A neutral Ta-on-Hf antisite in Hf2Ta3NbC6 in P-1 (24-atom cell) was studied in HSE06, where its density of states within about 0.4 eV of the Fermi level equals 0.247 states/eV per atom. Within PBEsol, the (11-20) surface of PtAu3 in R-3m (5.7 Å film) is found to have a density of states within about 0.2 eV of the Fermi level of 0.507 states/eV per atom.